DFT results

| Crystal | Space group | Case | Functional | Remark | Result |
|---|---|---|---|---|---|
| monoclinic VNb2N3 | No. 8 | under uniaxial strain of +2.4% in the [100] direction, other dimensions fixed | r2SCAN | - | density of states within about 0.4 eV of the Fermi level 0.262 states/eV per atom; energy relative to the unstrained cell 10.66 meV/atom; uniaxial stress, positive in tension 14.32 GPa |
| orthorhombic B8P6SbAs | No. 38 | ε_[001] = -2.4%, uniaxial | PET-OMAD-S (machine-learned potential) | - | volume 12.3 Å³ per atom |
| indium monofluoride (InF) | - | two-dimensional structure | HSEsol | - | calculated band gap 2.36 eV |
| monoclinic InSeS | No. 14 | - | TASK | - | mean electron mass 0.61 electron masses |
| triclinic C15H26O3S | No. 1 | at a pressure of 1 GPa | evGW0@r2SCAN | doubtful: the cell may not be fully relaxed | calculated band gap 7.29 eV |
| rhombohedral Ga2Ru3Mo3 | No. 160 | - | PET-MAD-S 1.6 (machine-learned potential) | - | shear modulus (Hill average) 100.5 GPa; Young's modulus (Hill average) 265.3 GPa; elastic constant C11 383.7 GPa; elastic constant C12 180.1 GPa; elastic constant C13 171.8 GPa; elastic constant C33 387.6 GPa |
| tetragonal ReNb8 | No. 139 | - | r2SCAN | - | density of states within about 0.2 eV of the Fermi level 1.088 states/eV per atom |
| tetragonal Ni4Pt | No. 87 | +0.8% biaxial strain parallel to (001) | v2-sregTM | - | density of states within about 0.2 eV of the Fermi level 1.288 states/eV per atom; spin polarisation near the Fermi level -72.91 %; largest spin moment on one atom 0.708 μB |